Calculated properties

- the gas-phase dissociation HfHF → HfF + H: CCSD(T)//ωB97X-D3(BJ) (remark: not checked against measurements) bond dissociation energy at 0 K 2.63 eV
- otherwise bare amorphous HfO2 slab carrying 2.5 adsorbed HBr per nm², lateral cell area of 1.20 nm²: r2SCAN+rVV10 (remark: a rebuilt layer, which a real surface needn't reach; one patch of a glass that a learned potential made) mean Bader charge before the modification (surface Hf bonded to 1 Br of the added atoms) 2.66 e, mean Bader charge after the modification (surface Hf bonded to 1 Br of the added atoms) 2.67 e, mean length of the intact back bonds to O before the modification (surface Hf bonded to 1 Br of the added atoms) 2.084 Å, mean length of the intact back bonds to O after the modification (surface Hf bonded to 1 Br of the added atoms) 2.129 Å
- the reaction CH4* → CH3* + H* on Al/Rh-terminated RhAl(110): rev-vdW-DF2 (remark: not checked against measurements) reaction energy (each species adsorbed separately) 0.16 eV
- bare Mo(110), reaction MoCl5 → MoCl4* + Cl* at a full inhibitor layer of pivalic acid (bound by tBuCOOH → C5H9O* + O* + ½ H2; 2.6 per nm²), 1.54 nm² cell: optB88-vdW//r2SCAN+rVV10 (remark: not checked against measurements; the inhibitors move aside, over an unknown barrier; the top may be a constrained point on the way into the layer) transition-state energy (relative to the separated reactants) -0.82 eV
- zinc blende carborundum, B interstitial defect (B_i), defect charge +3, conc. 1E20 cm-3, temp. 300 K, relaxation-time approx., w/o free-carrier scattering: HSE06 (partly with r2SCAN force constants) + T-matrix and Boltzmann transport (remark: the same calculation in r2SCAN missed its lab check on dopants that give free carriers; the defect's scattering is probably a little low; may not be converged in the phonon mesh) phonon frequency (below which 50% of the heat is carried) 4.1 THz, phonon mean free path (below which 50% of the heat is carried) 1000 nm
- OH⁻ attack on Ge(SiH3)(OH)2–H (molecular model of SiGe) in water with rupture of the Ge–H bond, 3 additional explicit water molecules, 1 M etchant, associative pathway, not the lowest path found: PBE0-D3(BJ)/SMD//B3LYP-D4 (remark: this method missed its lab check; ωB97M-V's barriers for Ge and SiGe are far above those from measured etch rates) Gibbs energy barrier at 25 °C (largest rise from the reactants or any minimum reached first) 87.7 kJ/mol
- adlayer of MeCp on Al/Sc-terminated Al3Sc(111), simulation cell of 1.16 nm² in the surface plane: optB88-vdW//rev-vdW-DF2 (remark: not checked against measurements) mean formation energy per adsorbate (0.9 per nm², against CH4(g) and H2(g)) 4.81 eV, mean formation energy per adsorbate (1.7 per nm², against CH4(g) and H2(g)) 4.87 eV, mean formation energy per adsorbate (2.6 per nm², against CH4(g) and H2(g)) 4.99 eV
- SiH2I adsorbed on Si/Ti-terminated C54-TiSi2(131) (axes a < b < c): rev-vdW-DF2 net Bader charge on the adsorbate -0.69 e, work function change on adsorption (one adsorbate per 1.11 nm²) 0.31 eV, highest harmonic wavenumber of the adsorbate 2086 cm-1